Computed values

[r2SCAN] Na2La2Ti2GeO10 [I4/mmm], face: (0 0 1): mean surface energy of the equilibrium shape = 0.77 J/m², share of the equilibrium shape on its main form of face = 55 %, flatness of the equilibrium shape = 2.21, elongation of the equilibrium shape = 1, sphericity of the equilibrium shape = 0.79, formation energy of a 5 nm particle = -2.939 eV per atom
[r2SCAN] La6TaO12 [R-3]: mean surface energy of the equilibrium shape = 0.66 J/m², share of the equilibrium shape on its main form of face = 75 %, flatness of the equilibrium shape = 1, elongation of the equilibrium shape = 1.11, sphericity of the equilibrium shape = 0.86, formation energy of a 5 nm particle = -3.434 eV per atom
[r2SCAN+U+rVV10] Ca4Ni3O8(O2)2 [P-1], face: (0 0 1): mean surface energy of the equilibrium shape = 1.23 J/m², share of the equilibrium shape on its main form of face = 13 %, flatness of the equilibrium shape = 1.04, elongation of the equilibrium shape = 1.12, sphericity of the equilibrium shape = 0.94, formation energy of a 5 nm particle = -1.627 eV per atom
[r2SCAN] La4Ni3Pt [Pmm2]: mean surface energy of the equilibrium shape = 0.85 J/m², share of the equilibrium shape on its main form of face = 29 %, flatness of the equilibrium shape = 1.17, elongation of the equilibrium shape = 1.12, sphericity of the equilibrium shape = 0.92, formation energy of a 5 nm particle = -0.347 eV per atom
[r2SCAN] Na2Mg2Zr8Cd3N4 [P3m1]: mean surface energy of the equilibrium shape = 0.70 J/m², share of the equilibrium shape on its main form of face = 64 %, flatness of the equilibrium shape = 3.36, elongation of the equilibrium shape = 1, sphericity of the equilibrium shape = 0.70, formation energy of a 5 nm particle = -0.726 eV per atom
[r2SCAN+rVV10] K2AgSbTe3 [P2_13]: mean surface energy of the equilibrium shape = 0.32 J/m², flatness of the equilibrium shape = 1, elongation of the equilibrium shape = 1, sphericity of the equilibrium shape = 0.95, formation energy of a 5 nm particle = -0.528 eV per atom
[r2SCAN] La4Y26HgN30 [P4/mmm]: mean surface energy of the equilibrium shape = 0.27 J/m², share of the equilibrium shape on its main form of face = 80 %, flatness of the equilibrium shape = 8.02, elongation of the equilibrium shape = 1, sphericity of the equilibrium shape = 0.48, formation energy of a 5 nm particle = -1.768 eV per atom
[r2SCAN] NaNbO3 [P-1] (remark: with most of the surface rearranged): mean surface energy of the equilibrium shape = 0.41 J/m², share of the equilibrium shape on its main form of face = 33 %, flatness of the equilibrium shape = 1.39, elongation of the equilibrium shape = 2.08, sphericity of the equilibrium shape = 0.81, formation energy of a 5 nm particle = -2.627 eV per atom
[r2SCAN] Sc5Zr2N9 [P4/mmm]: mean surface energy of the equilibrium shape = 0.91 J/m², share of the equilibrium shape on its main form of face = 51 %, flatness of the equilibrium shape = 2.27, elongation of the equilibrium shape = 1, sphericity of the equilibrium shape = 0.77, formation energy of a 5 nm particle = -1.719 eV per atom
[r2SCAN] Nb3O7 [C2/m]: mean surface energy of the equilibrium shape = 0.83 J/m², share of the equilibrium shape on its main form of face = 38 %, flatness of the equilibrium shape = 1.27, elongation of the equilibrium shape = 1.09, sphericity of the equilibrium shape = 0.87, formation energy of a 5 nm particle = -2.763 eV per atom
[r2SCAN] Zr8N9 [P-3m1]: mean surface energy of the equilibrium shape = 0.81 J/m², share of the equilibrium shape on its main form of face = 58 %, flatness of the equilibrium shape = 2.91, elongation of the equilibrium shape = 1, sphericity of the equilibrium shape = 0.71, formation energy of a 5 nm particle = -1.728 eV per atom
[r2SCAN] C40 TaGe2: mean surface energy of the equilibrium shape = 1.49 J/m², share of the equilibrium shape on its main form of face = 50 %, flatness of the equilibrium shape = 1, elongation of the equilibrium shape = 1.14, sphericity of the equilibrium shape = 0.95, formation energy of a 5 nm particle = -0.010 eV per atom
[r2SCAN] Ti28N33 [Fmmm]: mean surface energy of the equilibrium shape = 1.12 J/m², share of the equilibrium shape on its main form of face = 40 %, flatness of the equilibrium shape = 1.28, elongation of the equilibrium shape = 1.11, sphericity of the equilibrium shape = 0.80, formation energy of a 5 nm particle = -1.680 eV per atom
[r2SCAN+rVV10] Sn2Te5 [R-3m]: mean surface energy of the equilibrium shape = 0.28 J/m², share of the equilibrium shape on its main form of face = 46 %, flatness of the equilibrium shape = 2.13, elongation of the equilibrium shape = 1, sphericity of the equilibrium shape = 0.84, formation energy of a 5 nm particle = -0.057 eV per atom
[r2SCAN+rVV10] Ba2N [R-3m]: mean surface energy of the equilibrium shape = 0.35 J/m², flatness of the equilibrium shape = 1.01, elongation of the equilibrium shape = 1, formation energy of a 5 nm particle = -0.536 eV per atom
[r2SCAN] andalusite (Al2SiO5): mean surface energy of the equilibrium shape = 0.97 J/m², share of the equilibrium shape on its main form of face = 69 %, flatness of the equilibrium shape = 1.15, elongation of the equilibrium shape = 1.55, sphericity of the equilibrium shape = 0.82, formation energy of a 5 nm particle = -3.111 eV per atom
[r2SCAN] Ti2InB2 [P-6m2]: mean surface energy of the equilibrium shape = 2.17 J/m², flatness of the equilibrium shape = 1.17, elongation of the equilibrium shape = 1, sphericity of the equilibrium shape = 0.95, formation energy of a 5 nm particle = -0.576 eV per atom
[r2SCAN] Ta5W17GaTe [I4mm]: mean surface energy of the equilibrium shape = 0.47 J/m², share of the equilibrium shape on its main form of face = 89 %, flatness of the equilibrium shape = 15.74, elongation of the equilibrium shape = 1, sphericity of the equilibrium shape = 0.34
[r2SCAN] Hf8Si8PS7 [P4mm]: mean surface energy of the equilibrium shape = 0.87 J/m², share of the equilibrium shape on its main form of face = 58 %, flatness of the equilibrium shape = 3.09, elongation of the equilibrium shape = 1, sphericity of the equilibrium shape = 0.75, formation energy of a 5 nm particle = -1.075 eV per atom
[r2SCAN] CaCo2Si2 [I4/mmm]: mean surface energy of the equilibrium shape = 1.71 J/m², share of the equilibrium shape on its main form of face = 42 %, flatness of the equilibrium shape = 1.41, elongation of the equilibrium shape = 1, sphericity of the equilibrium shape = 0.93, formation energy of a 5 nm particle = -0.344 eV per atom
[r2SCAN+rVV10] LaC6 [P6_3/mmc]: mean surface energy of the equilibrium shape = 1.53 J/m², flatness of the equilibrium shape = 2.57, elongation of the equilibrium shape = 1, formation energy of a 5 nm particle = -0.004 eV per atom
[r2SCAN+rVV10] CsNaLi6Si8O20 [P-1]: mean surface energy of the equilibrium shape = 0.56 J/m², share of the equilibrium shape on its main form of face = 61 %, flatness of the equilibrium shape = 3.72, elongation of the equilibrium shape = 1.23, sphericity of the equilibrium shape = 0.65, formation energy of a 5 nm particle = -2.731 eV per atom
[r2SCAN] Hf3In2B4 [P-6m2]: mean surface energy of the equilibrium shape = 0.96 J/m², share of the equilibrium shape on its main form of face = 69 %, flatness of the equilibrium shape = 4.13, elongation of the equilibrium shape = 1, sphericity of the equilibrium shape = 0.66, formation energy of a 5 nm particle = -0.598 eV per atom
[r2SCAN] rock-salt HoSe [Fm-3m]: mean surface energy of the equilibrium shape = 0.48 J/m², flatness of the equilibrium shape = 1, elongation of the equilibrium shape = 1, formation energy of a 5 nm particle = -1.884 eV per atom
[r2SCAN] NaPuO3 [Pnma]: mean surface energy of the equilibrium shape = 0.79 J/m², flatness of the equilibrium shape = 1, elongation of the equilibrium shape = 1.03, sphericity of the equilibrium shape = 0.92, formation energy of a 5 nm particle = -2.646 eV per atom
[r2SCAN] Ni2Ir11CdSn12Bi2 [P-3m1]: mean surface energy of the equilibrium shape = 0.59 J/m², share of the equilibrium shape on its main form of face = 65 %, flatness of the equilibrium shape = 3.43, elongation of the equilibrium shape = 1, sphericity of the equilibrium shape = 0.69, formation energy of a 5 nm particle = -0.054 eV per atom
[r2SCAN+rVV10] NaC7Bi3 [P6/m]: mean surface energy of the equilibrium shape = 0.51 J/m², share of the equilibrium shape on its main form of face = 73 %, flatness of the equilibrium shape = 6.27, elongation of the equilibrium shape = 1, sphericity of the equilibrium shape = 0.57, formation energy of a 5 nm particle = 0.099 eV per atom
[r2SCAN] Ta14InGa3SnC10 [P3m1]: mean surface energy of the equilibrium shape = 1.19 J/m², share of the equilibrium shape on its main form of face = 62 %, flatness of the equilibrium shape = 2.98, elongation of the equilibrium shape = 1, sphericity of the equilibrium shape = 0.72, formation energy of a 5 nm particle = -0.434 eV per atom
[r2SCAN] Sr2Ir6TlGe2Si2As2 [I4/mmm]: mean surface energy of the equilibrium shape = 0.42 J/m², share of the equilibrium shape on its main form of face = 77 %, flatness of the equilibrium shape = 6.74, elongation of the equilibrium shape = 1, sphericity of the equilibrium shape = 0.54, formation energy of a 5 nm particle = -0.516 eV per atom
[r2SCAN] Hf4Ge2Si4SbTe [Amm2]: mean surface energy of the equilibrium shape = 0.66 J/m², share of the equilibrium shape on its main form of face = 65 %, flatness of the equilibrium shape = 3.86, elongation of the equilibrium shape = 1.09, sphericity of the equilibrium shape = 0.69, formation energy of a 5 nm particle = -0.430 eV per atom
[r2SCAN+rVV10] Y6RuTe2 [P-62m]: mean surface energy of the equilibrium shape = 0.93 J/m², share of the equilibrium shape on its main form of face = 63 %, flatness of the equilibrium shape = 1, elongation of the equilibrium shape = 1.5, sphericity of the equilibrium shape = 0.91, formation energy of a 5 nm particle = -0.630 eV per atom
[r2SCAN+rVV10] Rb2Ga7Te [R-3m]: mean surface energy of the equilibrium shape = 0.28 J/m², share of the equilibrium shape on its main form of face = 61 %, flatness of the equilibrium shape = 2.83, elongation of the equilibrium shape = 1, sphericity of the equilibrium shape = 0.74, formation energy of a 5 nm particle = -0.266 eV per atom